Compound; Space group; Functional; ΔHf [eV/atom]
O4 Ti1 V1; #12; r2SCAN+U; -2.9
Mg2 O1 S1; #59; r2SCAN; -2.3
ScNbSi; P4/nmm; r2SCAN; -0.7
Ta5NbIr4Pt2Al4Sb2; C2; r2SCAN; -0.7
Ba2 Ca1 Mg2 O16 Si4 Sr3; #156; r2SCAN+rVV10; -3.3
Ag1 I1 S2 Se2 W2; #7; r2SCAN+rVV10; -0.6
S1 Sb1; #15; PBEsol; -0.2
Ag15 Al7 Ga8 Se32 Sr1 Zn1; #81; HSEsol; -0.7
O84 Pb1 S12 Te23; #1; r2SCAN+rVV10; -1.3
Li1 Ni1 Sb1; #216; r2SCAN+rVV10; -0.3
Cu2 La4 O5 Se2; #115; r2SCAN; -2.7
La11TcTe12S6; Cm; r2SCANh; -2.0
filled skutterudite Co4SnSb12; -; r2SCAN; 0.0
Ba1 Mg1 Si1; #129; r2SCAN; -0.5
ScAlO3; C2/m; r2SCAN; -3.6
Be1 Ca5 Mn11 P12 Zn1; #1; r2SCAN; -0.9
Cd1 H2 O6 V2; #62; r2SCAN; -2.0
B8 F1 N1 Sc6; #160; r2SCAN; -1.3
CsHf4Nb4Si8Sb4Te4; Cmmm; r2SCAN+rVV10; -0.7
Mg3 Mo7 O24; #167; r2SCAN+U; -2.1
Gd12 In3 O24 Pb1; #148; r2SCAN; -3.2
F6 Ga1 Y1; #148; r2SCAN; -3.7
K18Ni10Sn11O40; P1; r2SCAN+U; -1.7
As2 Cu16 Se23 Si7; #1; r2SCANh; -0.4
Ge2 Se1 Te1; #160; r2SCAN+rVV10; -0.1
Cs6Li6Sc47In37Te96; P-3m1; r2SCAN+rVV10; -1.1
CuGaHfS4; P4122; r2SCAN; -1.1
Hf1 Mg1 N4 Zr2; #123; r2SCAN; -1.8
Br2 Cd4 S3; #119; r2SCAN+rVV10; -0.8
Co10Ni3Si30; R-3m; r2SCAN; -0.4
Ge2 Hf1 Ni2 Zr1; #115; r2SCAN; -0.8
As1 H4 Si2; #148; r2SCANh; 0.0